r2SCAN meta-GGA predicts that Zr3BeC3 (R3m) has a ρ_calc of 6.31 g/cm³, a cohesion energy of 7.09 eV per atom and a Fermi-level density of states of 0.139 per eV per atom.
r2SCAN meta-GGA predicts that hexagonal Pd₂TiZn (No. 194) has a ρ_calc of 8.61 g/cm³, a cohesion energy of 4.07 eV per atom and a Fermi-level density of states of 0.685 per eV per atom.
r2SCAN meta-GGA predicts that orthorhombic Ca₂FeO₄ (No. 64) has a ρ_calc of 4.04 g/cm³, a formation energy with respect to competing phases of -6 meV/atom, a cohesion energy of 5.44 eV per atom and a Fermi-level density of states of 0.12 per eV per atom.
DFT (PBE) predicts that trigonal Co₂NiSi₆ (No. 164) has a ρ_calc of 4.92 g/cm³, a formation energy with respect to competing phases of -4 meV/atom, a cohesion energy of 5.14 eV per atom and a Fermi-level density of states of 0.25 per eV per atom.
r²SCAN+U gives cubic ordered Cs₀.₅K₀.₅MoF₃ (No. 216) a ρ_calc of 4.16 g/cm³ and a formation energy with respect to competing phases of 294 meV/atom.
r²SCAN+rVV10 predicts that tetragonal CsMnS₂ (No. 122) has a ρ_calc of 3.70 g/cm³, a formation energy with respect to competing phases of 106 meV/atom, a cohesion energy of 3.72 eV per atom and a Fermi-level density of states of 0.41 per eV per atom.
DFT (PBE) gives tetragonal Li₂O₄W (No. 82) a ρ_calc of 4.41 g/cm³, a formation energy with respect to competing phases of 29 meV/atom and a cohesion energy of 5.69 eV per atom.
LAK gives orthorhombic Ca₂P₂Zn (No. 36) a ρ_calc of 3.08 g/cm³ and a formation energy with respect to competing phases of -52 meV/atom.
r2SCAN meta-GGA predicts that rhombohedral GaInNi₃Se₂ (No. 166) has a ρ_calc of 7.66 g/cm³, a formation energy with respect to competing phases of 120 meV/atom, a cohesion energy of 3.81 eV per atom and a Fermi-level density of states of 0.44 per eV per atom.
r²SCAN+rVV10 predicts that KAgSe (P-6m2) has a ρ_calc of 4.65 g/cm³, a formation energy with respect to competing phases of 17 meV/atom and a cohesion energy of 3.05 eV per atom. As measured, KAgSe (PbFCl type, P4/nmm) has a density of 4.84 g/cm³ (X-ray density, X-ray diffraction).
r2SCAN meta-GGA predicts that orthorhombic HfNiP (No. 62) has a ρ_calc of 10.84 g/cm³, a formation energy with respect to competing phases of 47 meV/atom, a cohesion energy of 5.91 eV per atom and a Fermi-level density of states of 0.44 per eV per atom.
DFT (PBEsol) gives cubic HgPt₄Tm (No. 216) a ρ_calc of 18.16 g/cm³ and a Fermi-level density of states of 0.34 per eV per atom.
r2SCAN meta-GGA predicts that tetragonal CsF₆Hg₂ (No. 123) has a ρ_calc of 6.14 g/cm³, a cohesion energy of 2.55 eV per atom and a Fermi-level density of states of 0.278 per eV per atom.
r²SCAN+rVV10 predicts that tetragonal InNaTe₂ (No. 140) has a ρ_calc of 5.29 g/cm³, a formation energy with respect to competing phases of -20 meV/atom and a cohesion energy of 2.93 eV per atom.
r2SCAN meta-GGA gives cubic PdSn (No. 198) a ρ_calc of 9.99 g/cm³, a cohesion energy of 4.04 eV per atom and a Fermi-level density of states of 0.166 per eV per atom.
r²SCAN+rVV10 gives tetragonal Cs₂S₅Si₂ (No. 121) a ρ_calc of 2.68 g/cm³, a formation energy with respect to competing phases of 23 meV/atom and a cohesion energy of 4.14 eV per atom.
r2SCAN meta-GGA gives Sb2O3 (Pnma) a ρ_calc of 5.25 g/cm³ and a cohesion energy of 4.11 eV per atom. As measured, Sb2O3 (phase not stated) has a density of 5.76 g/cm³ and a cohesive energy of 4.14 eV per atom (heats of formation).
r2SCAN meta-GGA predicts that cubic H₃KZn (No. 221) has a ρ_calc of 3.22 g/cm³, a formation energy with respect to competing phases of 107 meV/atom, a cohesion energy of 1.99 eV per atom and a Fermi-level density of states of 0.05 per eV per atom.
r2SCAN meta-GGA predicts that cubic BaF₆Zr (No. 225) has a ρ_calc of 2.89 g/cm³, a formation energy with respect to competing phases of 82 meV/atom and a cohesion energy of 5.70 eV per atom.
r²SCAN+U gives Na2FeO3 (P1) a ρ_calc of 3.76 g/cm³.
r²SCAN+U predicts that MgFeMo2O8 (C2/m) has a ρ_calc of 4.08 g/cm³ and a formation energy with respect to competing phases of 11 meV/atom.
r2SCAN meta-GGA gives monoclinic K₂O₄SiZn (No. 7) a ρ_calc of 3.36 g/cm³, a formation energy with respect to competing phases of 11 meV/atom and a cohesion energy of 4.73 eV per atom.
r2SCAN meta-GGA predicts that monoclinic CoLiO₂ (No. 12) has a ρ_calc of 5.09 g/cm³, a formation energy with respect to competing phases of 125 meV/atom and a cohesion energy of 4.62 eV per atom. Measurements on CoLiO2 (layered, R-3m) find a density of 5.1 g/cm³ (theoretical density).
r2SCAN meta-GGA predicts that monoclinic O₄ReV (No. 12) has a ρ_calc of 8.09 g/cm³ and a Fermi-level density of states of 0.19 per eV per atom.